r²SCAN+rVV10 gives a CuInP2S6-type monolayer of CuInP2Se6 (uniform polarization reversal at fixed lattice, starting with the dipole pointing up, s is the path length over all atoms) (remark: not checked against measurements) an energy relative to the start at s = 0.28 Å of 20.6 meV per 10-atom cell, an energy relative to the start at s = 0.55 Å of 57.6 meV per 10-atom cell, an energy relative to the start at s = 0.83 Å of 89.9 meV per 10-atom cell, an energy relative to the start at s = 1.09 Å of 109.3 meV per 10-atom cell and an energy relative to the start at s = 1.38 Å of 115.2 meV per 10-atom cell.